crystal	symmetry	functional	log moment slope with log volume	hydrostatic bulk modulus [GPa]
cubic InCr2Se4	#227	r2SCAN meta-GGA	0.34	68.4
orthorhombic YMnAl	#74	r2SCAN meta-GGA	0.62	69.8
tetragonal TiMn3Ir2Al2	#115	r2SCAN meta-GGA	0.93	154
hexagonal GdPd2Al3	#191	r2SCAN meta-GGA	0.04	120